Computed values

[r²SCAN+rVV10] a free-standing (010) film of 8 cation layers cut from non-polar orthorhombic (Pbcn) ZrO2, indexed on a 5.0 × 5.6 × 5.2 Å cell, bare (remark: not checked against measurements; the Pbcn crystal isn't quite a minimum; the film left that phase as it relaxed, and what it became depends on the search): mean bond length of O bound to 2 cations (at the surface) = 2.03 Å, mean Bader charge of O bound to 2 cations (at the surface) = -1.27 e, mean bond length of O bound to 3 cations (at the surface) = 2.11 Å, mean Bader charge of O bound to 3 cations (at the surface) = -1.32 e, mean bond length of O bound to 4 cations (at the surface) = 2.25 Å, mean Bader charge of O bound to 4 cations (at the surface) = -1.35 e